First-principles data

hafnium dioxide (Pca2_1), oxygen-zirconium pair (O_i–Zr_Hf), charge +1, spin 1/2, about C1 symmetry, nucleus: O with 3 Hf at 2.06 to 2.15 Å, 2.54 Å from the atom with the most spin
functional: HSE06
remark: this charge is never the stable one; the electron may be partly the host's own
net p spin on the atom (in its PAW sphere): 0.032 electrons

monoclinic ZrO2 (P21/c), F on O's site next to Si on Zr's site, charge 0, spin 1/2, on the O site with 4 Zr at a mean 2.21 Å, about C1 symmetry, nucleus: O with 1 Si at 1.66 Å and 2 Zr at 2.13 to 2.22 Å, 1.66 Å from the atom with the most spin
functional: HSE06
remark: this charge is never the stable one
principal ¹⁷O hyperfine value (smallest in size): -52.5 MHz
principal ¹⁷O hyperfine value (middle in size): -54.0 MHz
principal ¹⁷O hyperfine value (largest in size): -79.3 MHz
core-polarization part of the isotropic ¹⁷O hyperfine coupling: 5.49 MHz

SiH(CH3)3* dissociation to Si(CH3)3* + H* on Cl/Ru(0001) with 5.9 Cl atoms/nm², 1.02 nm² cell
functional: harmonic transition-state theory on r²SCAN+rVV10//rev-vdW-DF2
remark: the same calculation in rev-vdW-DF2 missed its lab check on clean surfaces' barriers; any barrier to entering the layer is left out; may be too fast, as any rise to the separated fragments isn't counted
log10 of the reaction probability per collision from the gas (300 °C, if the layer doesn't block it): -0.1

Ga vacancy near the interface of Al2O3 on In0.5Ga0.5As(001) with As surface termination, 5.4 Å into the In0.5Ga0.5As from interface 2, the lower As-terminated (001) face of In0.5Ga0.5As against Al2O3, at a site bonded to 4 As
functional: TASK
remark: one site in one model; one charge is only metastable; the defect moves or rebonds away from this site; includes a wider rearrangement of the stack; the same calculation in HSE06 missed its lab check
transition level above valence band of In0.5Ga0.5As (-1/-2): 0.84 eV

amorphous In-Zn oxide (In:Zn = 1:2), H atom (neighbours Zn at 1.74 Å (which has 3 O), In at 1.95 Å (4 O); nearest O at 2.56 and 2.77 Å) at an O vacancy holding one H (charge +1; as H on metal; the missing O was bonded to 2 In and 2 Zn; nearest metals Zn at 1.9 Å, In at 2.1 Å, In at 2.2 Å, Zn at 2.7 Å and Zn at 3.4 Å)
functional: LAK on r²SCAN geometries
remark: such values missed their lab check, which had only other elements; a learned potential made the glass; includes a lasting rearrangement of the glass
quadrupole coupling C_Q of ²H: 0.045 MHz
field-gradient asymmetry η: 0.56

Ta4N5 (I4/m), interstitial titanium (Ti_i) diffusion
functional: r2SCAN
Bader charge of Ti (at the transition state): 1.63 e
magnetic moment of Ti (at the transition state): 0.02 μB
relaxation volume (at the transition state): 12.6 Å³
shortest Ti-N distance (at the transition state): 2.00 Å

BPSG oxide with atomic ratios B/Si = 3/14 and P/Si = 2/14 (simulation cell Si28B6P4O75), reaction B-O + CH3OH → B-OCH3 + H-O of one molecule with one B-O bond, at the bond with the lowest transition state found
functional: r²SCAN on r²SCAN+rVV10 geometries
remark: barely checked against measurements; the glass is a bond-switching model; probably about 0.2 eV too low, to judge by coupled cluster on molecules
activation barrier (from the molecule's lowest state beside the bond): 0.98 eV

solid HfF4 (C2/c), etch reaction HfF4(s) + 3 Hacnac(g) → HfF(acnac)3(g) + 3 HF(g) (acnac = 4-iminopent-2-en-2-olate)
functional: HSE06-D3(BJ)//r²SCAN+rVV10
remark: only r2SCAN+rVV10 has a lab check's verdict
overall reaction energy per atom removed: 2.64 eV

C (Fd-3m), Be on C's site, charge -1, spin 1/2, about C3v symmetry, nucleus: C with 4 C at 1.50 to 1.55 Å, 1.5 Å from the atom with the most spin, mean of 3 alike
functional: HSE06
principal ¹³C hyperfine value (smallest in size): -6.69 MHz
principal ¹³C hyperfine value (middle in size): -13.0 MHz
principal ¹³C hyperfine value (largest in size): -14.0 MHz
core-polarization part of the isotropic ¹³C hyperfine coupling: 0.06 MHz

interstitial H near the pseudomorphic Al0.5Ga0.5N/GaN(0001) interface, 6.3 Å into the Al0.5Ga0.5N from interface 1, the Ga face, (0001), of GaN against Al0.5Ga0.5N, bonded to 1 Ga + 1 N at charge +1, bonded to 1 Al + 2 Ga at charge -1
functional: TASK
remark: one site in one model; shallow levels aren't counted; its depth differs with its charge
stable charge with the Fermi level at the VBM of GaN: 1 e
stable charge with the Fermi level at the CBM of GaN: -1 e

amorphous phase of GeSe2, one HCl molecule, at one cell's bottleneck, centred 2.49 Å from the nearest atom of the undisturbed glass, closest contact H to Se 2.13 Å
functional: PBE0-D3(BJ) on r²SCAN+rVV10 geometries
remark: not checked against measurements; a learned potential made the glass; one of the path's saddles is unconfirmed, so the barrier may be too low
barrier to permeation (highest point of the easiest path through the glass, relative to the free gas): 0.40 eV
barrier to diffusion (highest point of the easiest path through the glass, relative to the lowest site): 0.89 eV

elementary step Ni(CH2CHCH2)2* → Ni(CH2CHCH2)* + CH2CHCH2* on the Al/Ni termination of NiAl(110) in the presence of 22.4 preadsorbed Ni atoms/nm², 0.94 nm² cell
functional: harmonic transition-state theory on r²SCAN+rVV10//rev-vdW-DF2
remark: the same calculation in rev-vdW-DF2 missed its lab check on clean surfaces' barriers; the barrier may be too high, as the path starts above the reactants' lowest state; the saddle has no imaginary mode on a rigid slab; the surface itself rearranges; may include the slab's own magnetism; the layer rearranges into a higher form than its reference, and a lower one may exist; the saddle is mainly another motion than the bond's breaking; may be too fast, as any rise to the separated fragments isn't counted
log10 of the reaction probability per collision from the gas (300 °C): 0.0

Ti2CN (I4_1/amd), interstitial magnesium (Mg_i) diffusion, an ordered alloy
functional: r2SCAN
remark: not checked against measurements
migration barrier (along [100]): 1.14 eV
migration barrier (in all three dimensions): 1.46 eV
solution energy at the highest saddle (against bulk Mg): 9.96 eV

Ge(111) surface with each topmost Ge atom bonded to one H atom, etch step (*Ge)Ge(OH)3 + HF(g) → *GeH + GeF(OH)3(g) (HF breaking the last Ge-Ge back bond), 1.25 nm² cell
functional: HSE06-D3(BJ)//r²SCAN+rVV10
remark: its k-points omit Γ, so the gap may be too wide
lowest unoccupied level of the slab (after the step, with any gaseous product gone, relative to vacuum): -3.05 eV

sapphire (aluminium oxide), copper-gallium pair (Cu_i–Ga_Al), charge +1, atom: Cu with 6 O at 2.05 to 2.07 Å and 2 Al at 2.18 to 2.20 Å, part of the defect
functional: r²SCAN ΔSCF
remark: such values missed their lab check, which had only other elements
core-level Cu 2p binding-energy shift (relative to Cu on Al's site at charge -2): 2.72 eV
initial-state part of the Cu 2p shift (relative to Cu on Al's site at charge -2): 2.58 eV
final-state (screening) part of the Cu 2p shift (relative to Cu on Al's site at charge -2): 0.14 eV

amorphous 3:2:1 indium-gallium-zinc oxide, Ga atom (bonded to 4 O; 3.83 Å from the defect) at interstitial H (charge -1; as a hydroxyl; nearest metals In at 2.5 Å, In at 2.6 Å, Ga at 2.6 Å, In at 2.6 Å and In at 2.8 Å)
functional: r2SCAN
remark: such values missed their lab check; a learned potential made the glass; it may ionize in a larger cell; metals trap two of the electrons, and in HSE06 such forms are almost never as stable as charge +1
quadrupole coupling C_Q of ⁷¹Ga: 22.4 MHz
field-gradient asymmetry η: 0.22